When ordered PbSe0.8Te0.2 (#166) (at 2 GPa) is calculated with GFN1-xTB (tight binding), the lowest Γ-point phonon frequency excluding acoustic modes (imaginary reported as negative) is -37.39 cm-1.
When Pt5Ag (P4/mmm) is calculated with HSE12, the lowest Γ-point phonon frequency excluding acoustic modes (imaginary reported as negative) is 38.77 cm-1.
We ran PBEsol on Al2SnSe (#122) (+3% biaxial strain in the (110) plane) and found that its lowest Γ-point phonon frequency excluding acoustic modes (imaginary reported as negative) is 64.62 cm-1.
When HgS (#160) is calculated with r2SCAN, the lowest Γ-point phonon frequency excluding acoustic modes (imaginary reported as negative) is 21.55 cm-1.
We ran PBEsol on TaVTi4Ga2 (#139) (-1% biaxial strain in the (001) plane) and found that its lowest Γ-point phonon frequency excluding acoustic modes (imaginary reported as negative) is 82.82 cm-1.
We ran Stillinger-Weber (force field) on HgZnSTe (R3m) and found that its lowest Γ-point phonon frequency excluding acoustic modes (imaginary reported as negative) is 36.27 cm-1.
When RhPdZnAl (#99) (+3% uniaxial strain along [110], other dimensions held) is calculated with HSE06, the lowest Γ-point phonon frequency excluding acoustic modes (imaginary reported as negative) is 106.3 cm-1.
We ran PET-OMat-S (machine-learned potential) on AuCrSe2 (#160) and found that its lowest Γ-point phonon frequency excluding acoustic modes (imaginary reported as negative) is -34.81 cm-1.
When Mg2Cd3S4Te (#160) is calculated with PBEsol, the lowest Γ-point phonon frequency excluding acoustic modes (imaginary reported as negative) is 26.52 cm-1.
When GaGeO3 (P-31m) is calculated with PBEsol, the lowest Γ-point phonon frequency excluding acoustic modes (imaginary reported as negative) is 168.3 cm-1, the average electronic part of the relative permittivity is 4.008, the direction-averaged lattice contribution to the thermal conductivity at room temperature is 31.95 W/mK, the lattice thermal conductivity perpendicular to the c axis at room temperature is 38.44 W/mK, the mean κ_lat of the monoisotopic crystal at room temperature is 32.70 W/mK and the static refractive index n(0) averaged over directions is 2.002.
We ran PBEsol on 2H-ScCuO2 (#194) (-2% uniaxial strain along [0001]) and found that its lowest Γ-point phonon frequency excluding acoustic modes (imaginary reported as negative) is 38.29 cm-1, its average electronic part of the relative permittivity is 6.099, its static refractive index n(0) averaged over directions is 2.470 and its refractive index difference ne − no is -0.180.
When PtS2Cl6 (#2) (at 2 GPa) is calculated with rVV10, the lowest Γ-point phonon frequency excluding acoustic modes (imaginary reported as negative) is 65.78 cm-1.
When stannite Cu2HgGeS4 (I-42m) (-0.75% uniaxial strain along [110]) is calculated with PBEsol, the lowest Γ-point phonon frequency excluding acoustic modes (imaginary reported as negative) is 44.21 cm-1.
When Tl2Ga2Se3Te (#160) is calculated with rVV10, the lowest Γ-point phonon frequency excluding acoustic modes (imaginary reported as negative) is 17.24 cm-1.
We ran SevenNet-l3i5 (machine-learned potential) on Y4ZrScZn6 (#12) and found that its lowest Γ-point phonon frequency excluding acoustic modes (imaginary reported as negative) is 60.99 cm-1.
We ran PBEsol on Ba6HfO8 (#225) and found that its lowest Γ-point phonon frequency excluding acoustic modes (imaginary reported as negative) is 20.95 cm-1.
When LiVS3 (#8) is calculated with r2SCAN, the lowest Γ-point phonon frequency excluding acoustic modes (imaginary reported as negative) is 109.4 cm-1, the average electronic part of the relative permittivity is 5.753 and the static refractive index n(0) averaged over directions is 2.399.
We ran PBEsol on W4AuSnC2 (#187) and found that its lowest Γ-point phonon frequency excluding acoustic modes (imaginary reported as negative) is 20.88 cm-1.
We ran HSE06 on Z phase (NbCrN) (+2% uniaxial strain along [001]) and found that its lowest Γ-point phonon frequency excluding acoustic modes (imaginary reported as negative) is 144.6 cm-1.
We ran r2SCAN on Zr3SiC (#221) and found that its lowest Γ-point phonon frequency excluding acoustic modes (imaginary reported as negative) is -60.47 cm-1.
When hexagonal close-packed Ti (+0.5% uniaxial strain along [11-20]) is calculated with MEAM (force field), the lowest Γ-point phonon frequency excluding acoustic modes (imaginary reported as negative) is 170.5 cm-1.
We ran HSE06 on CuNiGaAl (#99) and found that its lowest Γ-point phonon frequency excluding acoustic modes (imaginary reported as negative) is 127.4 cm-1.
We ran r2SCAN+D3(BJ) on Bi3AlSe6 (#160) and found that its lowest Γ-point phonon frequency excluding acoustic modes (imaginary reported as negative) is 15.97 cm-1.
We ran r2SCAN on HfTi4Mn (#12) (-3.6% biaxial strain in the (001) plane, other dimensions held) and found that its lowest Γ-point phonon frequency excluding acoustic modes (imaginary reported as negative) is 117.0 cm-1.